Computed values

* monolayer HfS2 on In(001): r2SCAN+rVV10 with HSE06 band edges (remark: this method failed a lab check: a barrier's change between two contacts, against spectra) n-type SBH 0.273 eV, p-type SBH 1.78 eV
* P-3m1 Sb2Te(0001) on P63mc CdS(11-20): r2SCAN+rVV10 with HSE06 band edges (remark: this method failed a lab check: a barrier's change between two metals on one substrate) n-type SBH 0.52 eV, p-type SBH 1.67 eV
* ZnTe(100) covered by MnGa(001): r2SCAN+rVV10 with HSE06 band edges (remark: this method failed a lab check: a barrier's change between two metals on one substrate) n-type SBH 1.66 eV, p-type SBH 0.37 eV
* Yb/AlAs(001) metal-semiconductor junction: r2SCAN with HSE06 band edges (remark: this method failed a lab check: a barrier's change between two contacts on one III–V crystal; this method failed a lab check: a barrier's change between two nitrides or other such compounds on Si or Ge) n-type SBH 0.07 eV, p-type SBH 1.93 eV
* ferroelectric orthorhombic ZrO<sub>2</sub>(100) covered by NbGe<sub>2</sub>(10-11): r2SCAN+rVV10 with HSE06 band edges (remark: this method failed a lab check: a barrier's change between two metals on one substrate) n-type SBH 1.82 eV, p-type SBH 3.68 eV
* monolayer ZrS2 on NbN(100): r2SCAN+rVV10 with HSE06 band edges (remark: this method failed a lab check: a barrier's change between two contacts, against spectra) n-type SBH 0.325 eV, p-type SBH 1.661 eV
* Ag<sub>2</sub>ZnSiS<sub>4</sub>(010) covered by CoB(001): r2SCAN+rVV10 with HSE06 band edges (remark: this method failed a lab check: a barrier's change between two metals on one substrate) n-type SBH 1.64 eV, p-type SBH 1.34 eV
* Pm-3m BaNbO3(100) on P-4m2 Si3Ge(210) [diamond structure (310)]: r2SCAN+rVV10 with HSE06 band edges (remark: this method failed a lab check: a barrier's change between two metals on one substrate) n-type SBH 0.50 eV, p-type SBH 0.32 eV
* ZrGa<sub>2</sub>/AlN(0001) metal-semiconductor junction: r2SCAN with HSE06 band edges (remark: this method failed its lab check) n-type SBH 2.30 eV, p-type SBH 3.31 eV
* Bi(0001) coating on 4H-structured SiC(10−10): r2SCAN+rVV10 with HSE06 band edges n-type SBH 1.41 eV
* V<sub>2</sub>AlC/CdSe(0001) metal-semiconductor junction: r2SCAN with HSE06 band edges (remark: this method failed its lab check) n-type SBH -0.63 eV, p-type SBH 2.04 eV
* NiGe/AlGaSb<sub>2</sub>(110) metal-semiconductor junction: r2SCAN with HSE06 band edges (remark: this method failed a lab check: a barrier's change between two contacts on one III–V crystal; this method failed a lab check: a barrier's change between two nitrides or other such compounds on Si or Ge) n-type SBH 0.31 eV, p-type SBH 0.54 eV
* Er/BeTe(001) metal-semiconductor junction: r2SCAN with HSE06 band edges (remark: this method failed a lab check: a barrier's change between two contacts on one III–V crystal; this method failed a lab check: a barrier's change between two nitrides or other such compounds on Si or Ge; 4f levels left out) n-type SBH 1.28 eV, p-type SBH 1.13 eV
* P-6m2 WN(10-12) on Amm2 BaTiO3(100): r2SCAN+rVV10 with HSE06 band edges (remark: this method failed a lab check: a barrier's change between two metals on one substrate) n-type SBH 0.42 eV, p-type SBH 3.10 eV
* amorphous Al2Zr2O7 on Si: r2SCAN with hybrid band edges (remark: a learned potential made the glass; this method failed its lab check) electron barrier height 1.27 eV, hole barrier height 3.947 eV
* KN<sub>3</sub>(112) covered by VB<sub>2</sub>(10-11): r2SCAN+rVV10 with HSE06 band edges (remark: this method failed a lab check: a barrier's change between two metals on one substrate) n-type SBH 2.62 eV, p-type SBH 2.90 eV
* AuCu<sub>3</sub>/c-BN(110) metal-semiconductor junction: r2SCAN with HSE06 band edges (remark: this method failed its lab check) n-type SBH 2.56 eV, p-type SBH 3.22 eV
* TaIr/4H-SiC(0001) metal-semiconductor junction: r2SCAN with HSE06 band edges (remark: this method failed its lab check) n-type SBH 1.13 eV, p-type SBH 2.00 eV
* Cu3Se2 on AlGaAs2(001): r2SCAN with HSE06 band edges (remark: this method failed its lab check) n-type SBH 1.05 eV, p-type SBH 0.69 eV
* Cmcm V2B3(010) on P63mc CdSe(10-10): r2SCAN+rVV10 with HSE06 band edges (remark: this method failed a lab check: a barrier's change between two metals on one substrate) n-type SBH -0.16 eV, p-type SBH 1.62 eV
* Fe<sub>3</sub>Pt/SiGe(001) metal-semiconductor junction: r2SCAN with HSE06 band edges (remark: this method failed its lab check) n-type SBH 0.65 eV, p-type SBH 0.38 eV
* MgLa on Si(001): r2SCAN with HSE06 band edges (remark: this method failed its lab check) n-type SBH 0.15 eV, p-type SBH 0.97 eV
* Fm-3m Cu(111) on C2/m Ga2O3(100): r2SCAN+rVV10 with HSE06 band edges (remark: this method failed a lab check: a barrier's change between two metals on one substrate) n-type SBH 0.56 eV, p-type SBH 3.61 eV; vs measured: Cu on Ga2O3 (β): Schottky barrier for electrons 1.13 eV (n-type, doping 5-8E18 per cm3, e-beam evaporated contact, ideality factor 1.53, I-V)
* Sc<sub>5</sub>Sn<sub>3</sub>/α-Ga<sub>2</sub>O<sub>3</sub>(0001) metal-semiconductor junction: r2SCAN with HSE06 band edges (remark: this method failed its lab check) n-type SBH 0.15 eV, p-type SBH 4.47 eV
* Pm-3m LaMg(110) on Pmc21 ScAlN2(110) [wurtzite (10-10)]: r2SCAN+rVV10 with HSE06 band edges (remark: this method failed a lab check: a barrier's change between two metals on one substrate) n-type SBH 1.34 eV, p-type SBH 2.87 eV
* amorphous HfO2 on Ge: r2SCAN with hybrid band edges, after melting in r2SCAN (remark: this method failed its lab check) electron barrier height 2.605 eV, hole barrier height 3.009 eV; vs measured: the interface of Ge with HfO2: conduction band offset 2 eV (HfO2's edge is the higher, ALD film, internal photoemission), valence band offset 3 eV (Ge's edge is the higher, MOCVD film, internal photoemission)
* Ru(0001) coating on layered boron nitride-structured BN(0001): r2SCAN+rVV10 with HSE06 band edges n-type SBH 2.57 eV
* InP(110) covered by MoSi<sub>2</sub>(001): r2SCAN+rVV10 with HSE06 band edges (remark: this method failed a lab check: a barrier's change between two metals on one substrate) n-type SBH 0.31 eV, p-type SBH 1.07 eV
* HfRh<sub>3</sub>/β-Ga<sub>2</sub>O<sub>3</sub>(100) metal-semiconductor junction: r2SCAN with HSE06 band edges (remark: this method failed its lab check) n-type SBH 0.60 eV, p-type SBH 3.58 eV
* N in place of Si at the interface of MoSi2(001) on Si(110), 1.59×10¹⁴ per cm²: HSE06 (remark: another sort of site lies lower; a lone dopant may differ; an idealized interface; the same calculation in r2SCAN failed its lab check) electron SBH 0.79 eV, Schottky barrier height for holes 0.36 eV
* Nb<sub>2</sub>Se<sub>3</sub>/3C-SiC(001) metal-semiconductor junction: r2SCAN with HSE06 band edges (remark: this method failed its lab check) n-type SBH 0.14 eV, p-type SBH 2.09 eV
* SnS<sub>2</sub>(0001) covered by YPt<sub>3</sub>(111): r2SCAN+rVV10 with HSE06 band edges (remark: this method failed a lab check: a barrier's change between two metals on one substrate) n-type SBH 0.30 eV, p-type SBH 1.98 eV